When CaMgTeSe in P21/m is calculated with DD-RSH-CAM with spin-orbit coupling, the calculated band gap is 2.68 eV.
We ran hybrid DFT (HSE06) on Na8Bi3Nb5O24 in R3 and found that its calculated band gap is 3.24 eV.
We ran DFT (r2SCAN) on NaCu4Cd2Ga5 in P4/mbm and found that its calculated band gap is 0.00 eV.
We ran DFT (r2SCAN) on Ba5Pa4O15 in P-3c1 and found that its calculated band gap is 3.03 eV.